{"formula": "layered hexagonal (held flat) AlN with Mg on 16.7% of the cation sites and Ta on 8.33% of the cation sites", "case": "clamped to the wurtzite phase's (0001) plane at +3% biaxial strain, one quasi-random Al36Mg8Ta4N48 cell", "xc": "HSE06 on r²SCAN+rVV10 geometries", "remark": "this method missed its lab check", "calculated bandgap (counting any defect levels) [eV]": 1.7}
{"formula": "reaction 3/2 [Al(N(CH3)2)3]2(g) + Ni(CH2CHCH2)2(g) + 5/2 H2(g) → NiAl(s) + 2 Al(CH2CHCH2)(N(CH3)2)2(g) + 5 HN(CH3)2(g)", "xc": "ωB97M-V with measured sublimation enthalpies and rev-vdW-DF2's formation energy of the solid", "remark": "this method missed its lab check", "change in enthalpy on reaction, ΔH, at 298 K [eV]": 2.18}
{"formula": "gas-phase dissociation RhCp(CO)(PH3) → Rh(CO)(PH3) + Cp", "xc": "PBE0-D3(BJ)//ωB97X-D3(BJ)", "remark": "not checked against measurements", "bond dissociation energy at 0 K [eV]": 3.53}
{"formula": "Ti impurity at the bcc-Mo Σ11(332)[1-10] STGB", "case": "1 solute atom per 0.93 nm²", "xc": "DFT-r2SCAN", "remark": "not checked against measurements", "E(solute at its as-cleaved free-surface site) − E(solute on a substitutional site in bulk Mo) [eV]": 0.05}
{"formula": "hydroxylated monoclinic HfO2(-111) surface (2.3 terminal OH/nm², 2.3 bridging OH/nm²)", "case": "N atom (in C2H7HfNO; bonded to 2 C and Hf, and to Hf of the surface) of the adsorbed product of the step (O)2Hf(NMe2)2* + H2O → (O)2Hf(NMe2)(OH)* + HNMe2 (earlier: Hf(NMe2)4 binds at O-H and loses NMe2 as HNMe2, then the grafted group loses NMe2 as HNMe2 to another O-H), adsorption density 0.76 nm⁻²", "xc": "r²SCAN on r²SCAN+rVV10 geometries", "remark": "the product may have lower forms", "ground-state q_Bader(N) [e]": -1.31, "atoms-in-molecules (AIM) charge on N with the core vacancy present and its charge counted [e]": -1.22, "extra electrons in the adsorbate's Bader volumes with the core hole relative to the ground state (overestimate of charge transfer)": 0.27}
{"formula": "Mo(PF3)4* on tetragonal MoSi2(110) (Mo/Si termination)", "xc": "rev-vdW-DF2", "net Bader charge of the adsorbate [e]": -0.64, "change in work function due to adsorption of one adsorbate per 1.61 nm² [eV]": 0.61, "harmonic ν_max of the adsorbate [cm-1]": 850}
{"formula": "the gas-phase dissociative electron attachment e⁻ + 4-NCC6H4NH2 → C7H5N2 (SMILES N#Cc1ccc([NH])cc1) + H⁻", "case": "parent molecule: 4-aminobenzonitrile", "xc": "ωB97M-V//ωB97X-D3(BJ)", "remark": "not checked against measurements", "E_th (thermochemical, 0 K) [eV]": 3.23}
{"formula": "the gas-phase dissociative ionization e⁻ + Sb(NH2)2 → Sb(NH2)⁺ + NH2 + 2 e⁻", "xc": "ωB97M-V//ωB97X-D3(BJ)", "remark": "not checked against measurements", "E_th (thermochemical, 0 K) [eV]": 9.93}
{"formula": "CH3CH(CH3)NC(CH3)NC(CH2)CH3 adsorbate on Cu(111)", "xc": "optB88-vdW//rev-vdW-DF2", "remark": "the same calculation in rev-vdW-DF2 missed its lab check", "formation energy relative to CH4(g), NH3(g) and H2(g) [eV]": 6.71}
{"formula": "electron-induced heterolytic dissociation Mo(C4H6)(CO)3 → Mo(C4H6)(CO)2⁻ + CO⁺ in the gas phase", "case": "ligand: butadiene", "xc": "B2GP-PLYP-D3(BJ)//ωB97X-D3(BJ)", "remark": "not checked against measurements", "E_th (thermochemical, 0 K) [eV]": 14.58}
{"formula": "Lu/Ta co-substituted Hf0.5Zr0.5O2 (monoclinic, P21/c) with cation fractions of 12.5% and 12.5%, respectively", "case": "unstressed, disorder represented by a single Hf12Zr12Lu4Ta4O64 quasirandom cell", "xc": "r²SCAN+rVV10", "β [deg]": 99.1, "volume per cation site [Å3]": 34.60}
{"formula": "aqueous Si-Si bond oxidation reaction Si(SiH3)F2-SiH3 + H2SO5 (cluster model of silicon)", "case": "3 additional explicit water molecules, 1 M preassociated etchant, stepwise oxidation", "xc": "PBE0-D3(BJ)/SMD//B3LYP-D4", "remark": "this method missed its lab check; in ωB97M-V/SMD it lies below a neighboring minimum, so is no barrier from that side", "free energy of TS1 (Si–O formation with H transfer) relative to the isolated reactants at 25 °C [kJ/mol]": 57.0}